Calculated properties

formula & case & theory & remark & total electron-impact ionization cross section at 50 eV [Å²] & total electron-impact ionization cross section at 70 eV [Å²] & total electron-impact ionization cross section at 100 eV [Å²] & total electron-impact ionization cross section at 200 eV [Å²] & total electron-impact ionization cross section at 500 eV [Å²] & total electron-impact ionization cross section at 1000 eV [Å²] \\
\hline
gaseous Mo(CO)5(CNMe) & name: pentacarbonyl(methyl isocyanide)molybdenum & binary-encounter-Bethe (BEB) theory on G0W0 levels//ωB97X-D3(BJ) & not checked against measurements & 26.1 & 28.3 & 28.2 & 23.4 & 14.2 & 8.74 \\
gaseous Si(OMe)2(OEt) & name: ethoxodimethoxosilicon & binary-encounter-Bethe (BEB) theory on G0W0 levels//ωB97X-D3(BJ) & not checked against measurements & 18.6 & 20.0 & 19.8 & 16.1 & 9.60 & 5.85 \\